formula	space group	system	method	result
NaLi2AcP2	P-3m1, no. 164	under biaxial strain of -1.5% in the (0001) plane	MACE-MPA-0 (machine-learned potential)	strain energy per atom 3.193 meV per atom; mean in-plane stress (negative in compression) -1.673 GPa
Pb4Se2STe	Cm, no. 8	-	LDA	Debye temperature Θ_D from the average sound velocity 213.7 K